{"formula": "Si(OH)3-SbH2 in water", "case": "dash indicates the target bond, before onset of attack", "xc": "B3LYP-D4/C-PCM", "internuclear distance of the scissile Si–Sb bond to the leaving group [Å]": 2.591}